Simulation summary

AlN$_{2}$Ti (I4$_{1}$/amd, No. 141), S$_\text{i}$ diffusion, at rest S takes a site of N and pushes that atom out, at the highest saddle for diffusion in three dimensions, S next to 2 N and 1 Al and 1 Ti, host Al displaced off the lattice sites | DFT-r2SCAN | Bader charge of S: -0.21 e | Bader volume of S: 11.4 Å³